Simulation summary

r2SCAN with HSE06 band edges run on delafossite CuScO2 in R-3m, interstitial Cu finished: no. of unpaired e⁻ (charge +1) = 0.00, no. of unpaired e⁻ (charge 0) = 1, no. of unpaired e⁻ (charge -1) = 0.00
r2SCAN with HSE06 band edges run on CaMg3SiN4 in #88, silicon monovacancy (V_Si) (remark: further charges may be stable) finished: no. of unpaired e⁻ (charge +4) = 0.00, no. of unpaired e⁻ (charge +3) = 1, no. of unpaired e⁻ (charge +2) = 0.00, no. of unpaired e⁻ (charge +1) = 1, no. of unpaired e⁻ (charge -1) = 1, no. of unpaired e⁻ (charge -3) = 1